Simulation summary

## surface decomposition of Al(CH₃)₂ClF* to Al(CH₃)₂Cl* + F* on the Al termination of Al₃Ti(110)
harmonic transition-state theory on RPBE//rev-vdW-DF2 results
log10 of the forward rate coefficient in s⁻¹ at 200 °C: 0.9
log10 of the forward rate coefficient in s⁻¹ at 300 °C: 3.1
log10 of the forward rate coefficient in s⁻¹ at 400 °C: 4.6

## cubic Mo (space group Im-3m), Y_Mo at the (112) CTB
r²SCAN results
Bader charge on Y at the site closest to the fault plane: 1.29 e
d_min(Y–X) at the site nearest the fault plane, X = any neighboring atom: 2.839 Å
Bader charge on Y in the bulk-like region far from the fault: 1.24 e
shortest interatomic distance to Y at a site far from the fault: 2.807 Å
defect relaxation volume away from the fault, in the bulk-like region: 7.8 Å³

## vitreous Al₂O₃, one He atom, in one cell's bottleneck window, ringed by 5 aluminum and 5 oxygen atoms, centered 1.58 Å from the nearest atom of the unperturbed matrix, closest approach 1.74 Å between helium and aluminum
PBE0-D3(BJ) on r2SCAN+rVV10 geometries results
remark: not checked against measurements; a learned potential made the glass; bonds of the glass change
activation energy of permeability (peak of the lowest-barrier path across the glass, gas-phase reference): 1.84 eV
activation energy for diffusion, from the most stable site to the top of the easiest path through the glass: 1.72 eV

## diamond cubic Si (space group Fd-3m), tin substitutional adjacent to a silicon vacancy, charge +1, spin 1/2, about C2h symmetry, nucleus: Sn with 6 Si at 2.87 to 2.89 Å, part of the defect, 2.87 Å from the atom with the most spin
r2SCAN on HSE06 geometries results
remark: sensitive to the k-mesh
atomic spin population (Voronoi partitioning): -0.020 electrons

## a-SiO₂ with a surface OH coverage of 4.1 per nm², reaction O-H* + Hf(NEtMe)4 → O-Hf(NEtMe)3* + HNEtMe (Hf(NEtMe)4 = tetrakis(ethylmethylamido)hafnium) at a full inhibitor layer of butylphosphonic acid (bound by BuPO3H2 + OH* → PC4H10O3* + H2O; 3.4 per nm²), less one molecule per cell,, 1.45 nm² supercell
r2SCAN+rVV10 results
remark: not checked against measurements; an unconfirmed saddle; one patch of a glass that a learned potential made; the slab has a lower form
saddle-point energy relative to the isolated reactants: -0.80 eV
activation barrier from the adsorbed state: 0.82 eV

## bare TiN(100), reaction InMe3 → InMe2* + Me* (InMe3 = trimethylindium), 1.16 nm² cell
rev-vdW-DF2//r2SCAN+rVV10 results
remark: not checked against measurements
ΔE_rxn (separated reactants → adsorbed products, surface annealed): -0.82 eV

## the gas-phase reaction Al(iPr)Cl2 → AlCl2 + iPr
r2SCAN-D4//PBE0-D3(BJ) results
remark: not checked against measurements
bond dissociation enthalpy at 298 K: 273.1 kJ mol⁻¹

## reaction Co(CH3C(CH2)CH3)Cl* → CoCl* + CH3C(CH2)CH3* on Al/Co-terminated CoAl(110)
harmonic transition-state theory on rev-vdW-DF2 results
remark: this method missed its lab check on barriers; the saddle has no imaginary mode on a rigid slab; the program warned about an electronic state
log10 of the forward rate coefficient in s⁻¹ at 200 °C: 5.0
log10 of the forward rate coefficient in s⁻¹ at 300 °C: 6.3
log10 of the forward rate coefficient in s⁻¹ at 400 °C: 7.1